- the gas-phase reaction NbI5 + H2O → NbI4(OH) + HI: CCSD(T)//PBE0-D3(BJ) (remark: not checked against measurements) reaction enthalpy at 298 K 2.9 kJ/mol
- cubic W (space group Im-3m), O interstitial (O_{i}), in the most stable geometry along its diffusion pathway: RPBE (remark: the same calculation in PBEsol missed its lab check) lowest principal value of the elastic dipole (positive if it expands the crystal) 17.5 eV, middle principal value of the elastic dipole (positive if it expands the crystal) 18.4 eV, highest principal value of the elastic dipole (positive if it expands the crystal) 18.4 eV
- H/Si(001)-(2×1) surface, reaction Si2Cl6(g) + H* → SiCl3* + SiHCl3(g) (exchange with a surface group; the two bonds swap partners) at a surface Ge atom next to Si, calculated in a cell of 2.36 square nanometers: transition-state theory on HSE06-D3(BJ)//r2SCAN+rVV10 (remark: not checked against measurements; a lower path may exist) log10 of the rate of crossing the barrier in s⁻¹ (from the gas at 1 Torr, per free site, 400 °C) -12.1, log10 of the rate of crossing the barrier in s⁻¹ (from the gas at 1 Torr, per free site, 600 °C) -9.0, log10 of the rate of crossing the barrier in s⁻¹ (from the gas at 1 Torr, per free site, 800 °C) -7.0, log10 of the rate of crossing the barrier in s⁻¹ (from the gas at 1 Torr, per free site, 1000 °C) -5.6, log10 of the rate constant of crossing the barrier in s⁻¹ (from the adsorbed state, 400 °C) -4.3, log10 of the rate constant of crossing the barrier in s⁻¹ (from the adsorbed state, 600 °C) -0.3
- w-AlN, H interstitial (H_{i}), direction-averaged, q = -1, n_def = 1e20 cm⁻³, carrier-phonon scattering not included: r2SCAN + T-matrix and Boltzmann transport (remark: this method missed its lab check on dopants that give free carriers; the defect's scattering is probably a little low) reduction of the lattice thermal conductivity at 300 K 23 %, added thermal resistivity at 300 K 0.85 m K/kW
- monoclinic As2Se3 (space group C2/m), Ru interstitial (Ru_{i}): r2SCAN+rVV10 (remark: a lower state may be missing; the spin is unsure) unpaired electrons (charge +2) 0.0, unpaired electrons (charge 0) 0.0
- electron-impact ion-pair formation from gas-phase NbOF3 giving NbOF2⁺ and F⁻: PBE0-D3(BJ)//ωB97X-D3(BJ) (remark: not checked against measurements) thermochemical threshold energy at 0 K 11.71 eV
- adsorbate-free InP(001) in the 2×4 mixed-dimer structure, reaction InCH3(g) → InCH3* (adsorption of a growth species), cell cross-section 2.77 nm² parallel to the surface: ωB97M-V//r2SCAN+rVV10 (remark: not checked against measurements; includes a rearrangement of the surface) adsorption energy (negative if bound) -1.55 eV
- one K atom on suspended single-layer 1H-MoS2 with two vertically aligned S vacancies, one per face: HSE06+rVV10 on r2SCAN+rVV10 geometries (remark: not checked against measurements) barrier to pass through the sheet from where it lands 7.24 eV
- beta-MoSi2 (space group P6222), P on Si's site: r2SCAN with HSE06 band edges + a hydrogenic model with r2SCAN's band mass (remark: an unsure finite-size correction; this method missed its lab check) transition level above valence band (+1/0) 0.54 eV, transition level below conduction band (+1/0) 0.00 eV
- the aqueous cleavage of the Ta-O bond of TaO(OH)2-OTaO(OH)2 (a cluster model of Ta2O5) by acetic acid, 3 further explicit waters, etchant at 1 mol/L, a path on which the metal first binds the new group: LC-ωPBE-D3(BJ)/SMD//B3LYP-D4 (remark: this method missed its lab check; the metal has fewer neighbors than in many solids, so may react far more easily than its film; the metal may hold too few waters; ωB97M-V's barriers on metals are below measured ones; forms with a further bridge, which can be much lower, were left out) Gibbs energy barrier at 25 °C (largest rise from the reactants or any minimum reached first) 79.2 kJ/mol, log10 of the Eyring rate per bond in s⁻¹ (25 °C, 1 mol/L of etchant) -1.1
- pristine molybdenum (110) substrate, O atom (in C8H10O2Ru; bonded to C, and to 2 Mo of the surface) of reacted tricarbonyl(2,3-dimethylbutadiene)ruthenium (split into C8H10O2Ru (on Mo) and CO (on Mo)), surface coverage 0.89 nm⁻²: RPBE ΔSCF on r2SCAN+rVV10 geometries (remark: its lab check passed, but had no case like this; other products may be lower) core-level O 1s binding energy (from the Fermi level, calibrated to one measured line) 531.25 eV
- indium gallium oxide (amorphous, 1 In per 5 Ga), In atom (bonded to 6 O at 2.08 to 2.35 Å), defect-free, melt-quenched sample 1: DFT (r2SCAN) (remark: such values missed their lab check, which had only other elements; a learned potential made the glass) quadrupole coupling C_Q of ¹¹⁵In 162 MHz, field-gradient asymmetry η 0.67
- the gas-phase reaction CBr2 → CBr + Br: ωB97M(2)//PBE0-D3(BJ) bond dissociation enthalpy at 298 K 261.9 kJ/mol
- PtF6 + AlH3 → PtHF5 + AlH2F (gas-phase ligand exchange): PBE0-D3(BJ)//ωB97X-D3(BJ) (remark: not checked against measurements; a species has a lower, rearranged form; strong spin-orbit coupling is left out) reaction enthalpy at 298 K -281.9 kJ/mol
- gas-phase negative ion formation via e⁻ + Rh(O)H2 → RhH2 + O⁻: CCSD(T)//ωB97X-D3(BJ) (remark: not checked against measurements; some of this molecule's thresholds have a large triples correction) thermochemical threshold energy at 0 K 2.10 eV
- monoclinic ZrO2 (space group P21/c), interstitial Co: hybrid DFT (HSE06) (remark: a lower state may be missing; this method missed its lab check on levels) zero phonon line (hole capture at charge +1) 3.10 eV, relaxation energy (hole capture at charge +1) 1.30 eV, mean phonon energy (hole capture at charge +1) 64 meV, lower bound on the Huang Rhys factor (hole capture at charge +1) 20.2, classical barrier to nonradiative capture (hole capture at charge +1) 0.62 eV, emission peak if radiative (hole capture at charge +1) 1.80 eV
- the aqueous cleavage of the Si-O bond of SiF3-OSi(OH)3 (a cluster model of SiO2) by F⁻, 3 further explicit waters, etchant at 1 mol/L, associative path: DLPNO-CCSD(T)/CBS//B3LYP-D4 plus ωB97M-V/SMD solvation (remark: this method missed its lab check; no saddle was found, so a constrained structure stands in for it; in ωB97M-V/SMD it lies below a neighboring minimum, so is no barrier from that side) Gibbs energy of the first transition state relative to the separated reactants (Si-F forms, 25 °C) 13.9 kJ/mol
- clean GaAs (110), reaction Mg(C5H5)2(g) → MgC5H5* + C5H5* (dissociative adsorption; MgC5H5 goes to the Ga atom and C5H5 to the As atom) at two top atoms that surface each other across a trough (bare Ga and bare As), cell cross-section 1.35 nm² parallel to the surface: transition-state theory on r2SCAN+rVV10 (remark: this method missed its lab check on barriers; a lower path may exist) log10 of the rate constant of crossing the barrier in s⁻¹ (from an intermediate, 400 °C) -4.6, log10 of the rate constant of crossing the barrier in s⁻¹ (from an intermediate, 550 °C) -1.3, log10 of the rate constant of crossing the barrier in s⁻¹ (from an intermediate, 700 °C) 1.0
- the gas-phase reaction NbF4(NHtBu) → NbF4 + NHtBu: CCSD(T)//PBE0-D3(BJ) (remark: not checked against measurements) bond dissociation enthalpy at 298 K 333.4 kJ/mol
- indium gallium oxide (amorphous, 1 In per 2 Ga), Ga atom (bonded to 5 O; to 4 O without the defect; 2.91 Å from the defect) at interstitial H (charge -1; as a hydroxyl; nearest metals In at 2.6 Å, In at 2.7 Å, Ga at 2.9 Å, Ga at 3.0 Å and Ga at 3.2 Å): LAK on r2SCAN geometries (remark: such values missed their lab check; a learned potential made the glass; metals trap two of the electrons, and in HSE06 such forms are almost never as stable as charge +1; includes a lasting rearrangement of the glass; the sign means little, as η is near 1) quadrupole coupling C_Q of ⁷¹Ga 16.7 MHz
- Hf_ad on free-standing ML h-BN: hybrid DFT (HSE06) (remark: such sites, shapes and spins missed their lab check) net spin moment (charge +2) 2 μB, distance from the Hf atom to its nearest neighbour, N (charge +2) 2.31 Å, Bader charge of the Hf atom (charge +2) 1.51 e, net spin moment (charge +1) 3 μB, distance from the Hf atom to its nearest neighbour, N (charge +1) 2.44 Å, Bader charge of the Hf atom (charge +1) 0.98 e
- β-Si3N4(0001) terminated with 6.0 NH2 and 6.0 NH groups per nm², reaction N-MoCl4* + N2H4 → N-MoCl3(NHNH2)* + HCl (co-reactant's ligand exchange; following N-H* + MoCl5 → N-MoCl4* + HCl; the grafted Mo is bonded to one N of the surface; one surface proton has also moved), cell cross-section 1.50 nm² parallel to the surface: HSE06-D3(BJ)//r2SCAN+rVV10 (remark: not checked against measurements) adsorption energy before reaction (negative if bound) -0.93 eV, reaction energy (from the separated reactants to the separated products) 0.65 eV, reaction energy (from the separated reactants to the separated products, at the best site found) 0.49 eV, reaction energy (from the separated reactants to the adsorbed products, before desorption) 0.27 eV, desorption energy of the gaseous product 0.39 eV
- orthorhombic CaAg (space group Cmcm), r2SCAN-optimized geometry with lattice parameters a < c < b: DFT (PBEsol) product ρλ of resistivity and mean free path (constant mean free path, along a) 18.1 ×10⁻¹⁶ Ω m², product ρλ of resistivity and mean free path (constant mean free path, along b) 16.1 ×10⁻¹⁶ Ω m², product ρλ of resistivity and mean free path (constant mean free path, along c) 10.1 ×10⁻¹⁶ Ω m², product ρλ of resistivity and mean free path (constant mean free path, from the conductivity's mean over directions) 13.9 ×10⁻¹⁶ Ω m²
- gas-phase dissociative electron attachment e⁻ + ZrCl(NMe2)2 → ZrCl(NMe2) + NMe2⁻: B2GP-PLYP-D3(BJ)//ωB97X-D3(BJ) (remark: not checked against measurements; a ground state's spin is unsure) thermochemical threshold energy at 0 K 3.68 eV